BiScBr6 (C2)
functional: r2SCAN+rVV10
in-plane electron effective mass: 14 mₑ
m*_DOS (electrons): 17 mₑ
NC (300 K): 1.8e+21 per cm³
CB1–CB2 separation: 0.00 eV
effective mass of a hole (m*h): 1.7 mₑ
hole effective mass parallel to the layers: 1.5 mₑ

Hg2P2Se6 (C2/c)
functional: r2SCAN+rVV10
in-plane electron effective mass: 0.35 mₑ
m*_DOS (electrons): 0.54 mₑ
NC (300 K): 1e+19 per cm³
CB1–CB2 separation: 0.17 eV
effective mass of a hole (m*h): 1.2 mₑ
hole effective mass parallel to the layers: 1.1 mₑ

calcium bromide iodide (P21/m)
functional: r2SCAN+rVV10
in-plane electron effective mass: 0.71 mₑ
m*_DOS (electrons): 1.5 mₑ
NC (300 K): 4.5e+19 per cm³
CB1–CB2 separation: 0.00 eV
effective mass of a hole (m*h): 1.2 mₑ
hole effective mass parallel to the layers: 2.3 mₑ

Pb3In2Cl8 (C2/m)
functional: r2SCAN+rVV10
in-plane electron effective mass: 0.57 mₑ
m*_DOS (electrons): 0.54 mₑ
NC (300 K): 1e+19 per cm³
CB1–CB2 separation: 0.34 eV
effective mass of a hole (m*h): 0.81 mₑ
hole effective mass parallel to the layers: 0.97 mₑ

C16H24Mn2N2O10 (P-1)
functional: r2SCAN+rVV10
in-plane electron effective mass: 3.1 mₑ
m*_DOS (electrons): 4.4 mₑ
NC (300 K): 2.3e+20 per cm³
energy separation to the next conduction band of the same spin: 0.04 eV
effective mass of a hole (m*h): 6.9 mₑ
hole effective mass parallel to the layers: 4.6 mₑ

ZrGeTeSe3 (Cmc21)
functional: r2SCAN+rVV10
in-plane electron effective mass: 0.45 mₑ
m*_DOS (electrons): 0.98 mₑ
NC (300 K): 2.4e+19 per cm³
CB1–CB2 separation: 0.00 eV
effective mass of a hole (m*h): 0.50 mₑ
hole effective mass parallel to the layers: 0.38 mₑ

Cu2P8Se3Br2 (Pbcm)
functional: r2SCAN+rVV10
in-plane electron effective mass: 0.88 mₑ
m*_DOS (electrons): 0.82 mₑ
NC (300 K): 1.9e+19 per cm³
CB1–CB2 separation: 0.01 eV
effective mass of a hole (m*h): 2.7 mₑ
hole effective mass parallel to the layers: 2.1 mₑ

Li2Pd(OH)6·2H2O (P21/c)
functional: r2SCAN+rVV10
in-plane electron effective mass: 2.9 mₑ
m*_DOS (electrons): 3.0 mₑ
NC (300 K): 1.3e+20 per cm³
CB1–CB2 separation: 0.00 eV
effective mass of a hole (m*h): 7.4 mₑ
hole effective mass parallel to the layers: 5.2 mₑ

cadmium hypophosphite (C2/c)
functional: r2SCAN+rVV10
in-plane electron effective mass: 2.0 mₑ
m*_DOS (electrons): 5.6 mₑ
NC (300 K): 3.3e+20 per cm³
CB1–CB2 separation: 0.53 eV
effective mass of a hole (m*h): 4.5 mₑ
hole effective mass parallel to the layers: 4.0 mₑ

AuNbS3 (P21/m)
functional: r2SCAN+rVV10
in-plane electron effective mass: 0.51 mₑ
m*_DOS (electrons): 0.93 mₑ
NC (300 K): 2.2e+19 per cm³
CB1–CB2 separation: 0.01 eV
effective mass of a hole (m*h): 0.29 mₑ
hole effective mass parallel to the layers: 0.20 mₑ

NdYI6 (C2)
functional: r2SCAN+rVV10
in-plane electron effective mass: 0.79 mₑ
m*_DOS (electrons): 1.1 mₑ
NC (300 K): 3e+19 per cm³
CB1–CB2 separation: 0.20 eV
effective mass of a hole (m*h): 1.3 mₑ
hole effective mass parallel to the layers: 2.7 mₑ

PuSI (Pmmn)
functional: r2SCAN+rVV10
in-plane electron effective mass: 4.0 mₑ
m*_DOS (electrons): 5.8 mₑ
NC (300 K): 3.5e+20 per cm³
energy separation to the next conduction band of the same spin: 0.00 eV
ΔE from CBM to opposite-spin CBM: 1.40 eV
effective mass of a hole (m*h): 0.68 mₑ